Calculated properties

Compound  Case  Method  Ge-Si WBO (bond to leaving group)  IAO atomic charge at the Ge centre [e]  IAO-derived partial atomic charge on the Si being displaced [e]  Ge-O Wiberg bond order (forming bond)
second transition state in the aqueous oxidation of the Ge-Si bond of Ge(SiH3)(OH)F-SiH3 (a cluster model of SiGe) by peracetic acid  3 further explicit waters, etchant at 1 mol/L, multistep oxidation; at this point: Ge-O forms, Ge-Si breaks, O-O breaks and 2 H transfers  ωB97M-V/SMD//B3LYP-D4  0.68  0.76  0.69  0.10